DFT results

CaCoS2O8 (space group C2/m) was studied in evGW@r2SCAN, where its computed energy band gap equals 7.99 eV. Ge8Cd2SeS5Te4 (space group Cm) was studied in DFT-PBEsol, where its computed energy band gap equals 0.64 eV. silicon tetrafluoride (SiF4) (space group C2/c) was studied in M11, where its computed energy band gap equals 16.29 eV. Within B3PW91, RbZn4P3 (space group R-3m) is found to have a computed energy band gap of 1.58 eV. Within sX-LDA, Hf3ZrS5Te3 (space group P3m1) (+1.6% biaxial strain in the (0001) plane) (remark: doubtful: the gap is so narrow that the bands may be crossed or inverted) is found to have a computed energy band gap of 0.02 eV. Within HISS+SOC, LaIrCu (space group Imma) is found to have a computed energy band gap of 0.00 eV. Mg2NiCd (space group Fm-3m) (lattice fixed to that of Mg2NiCu) was studied in DFT-r2SCAN, where its computed energy band gap equals 0.00 eV. Cs2ScCl5 (space group P4/mmm) was studied in DFT-HSE06, where its computed energy band gap equals 5.15 eV. CuTe5 (space group Cmmm) was studied in DFT-HSE06, where its computed energy band gap equals 0.00 eV. Within B3PW91, Ga3AlN3P (space group R3m) ((0001) in-plane biaxial strain of -0.5%) is found to have a computed energy band gap of 1.30 eV. Within GFN1-xTB (tight binding), Nb2MoWS6Se2 (space group P1) ((001) in-plane biaxial strain of -2%) is found to have a computed energy band gap of 0.00 eV. Within DFT-r2SCAN, WTi5Al2 (space group P-4m2) is found to have a computed energy band gap of 0.00 eV. Within SCAN+rVV10, Zr2MnFeIr2Al2 (space group P-4m2) is found to have a computed energy band gap of 0.00 eV. Within DFT-HSE06, Ca2SnMg2Se5 (space group I4mm) is found to have a computed energy band gap of 0.69 eV. Within BEEF-vdW, BaHg2 (space group C2/c) (lattice fixed to that of BaZn2) is found to have a computed energy band gap of 0.00 eV. Hf2TaW6 (space group C2/m) (lattice fixed to that of Ti2TaW6) was studied in HSE12, where its computed energy band gap equals 0.00 eV. Within DFT (LDA), Al3BN2Sb2 (space group Pm) is found to have a computed energy band gap of 0.00 eV. NaLiTa2O6 (space group R3) (R3-ordered, unlike-pair fraction 46%) was studied in DFT-HSE06, where its computed energy band gap equals 6.29 eV. Within DFT-r2SCAN, LiZrNiIn (space group P4/nmm) is found to have a computed energy band gap of 0.00 eV. ordered Hf0.25Zr0.75Si2 (space group Pm) was studied in HSE12, where its computed energy band gap equals 0.00 eV. Rh3ReAs4 (space group Pm) (+2% equibiaxial strain in (001), other strain components zero) was studied in DFT-r2SCAN, where its computed energy band gap equals 0.00 eV. Sc4HfNi5 (space group P4/mmm) was studied in DFT-HSE06, where its computed energy band gap equals 0.00 eV. TaNb3As2P2 (space group C2) ((001) in-plane biaxial strain of +4.5%) was studied in DFT-PBEsol, where its computed energy band gap equals 0.00 eV. Within SOGGA, Pb6CdSe7 (space group I4/mmm) is found to have a computed energy band gap of 0.41 eV.